Simulation summary

Within DFT (r2SCAN), orthorhombic ZnFe2Hf2 in Immm, #71 is found to have a logarithmic volume derivative of the magnetic moment of 1.72 and a bulk modulus of 130 GPa.
tetragonal GaRu4Sc3 in P4/mmm, #123 was studied in DFT (r2SCAN) (remark: metallic, and in good metals electrons carry most of the heat), where its bulk/shear modulus ratio equals 2.38, its longitudinal sound velocity equals 5.60 km s⁻¹, its transverse acoustic velocity equals 2.91 km s⁻¹, its Debye velocity equals 3.25 km s⁻¹, its Debye temperature θD equals 388 K and its theoretical minimum κL equals 1.0 W/mK.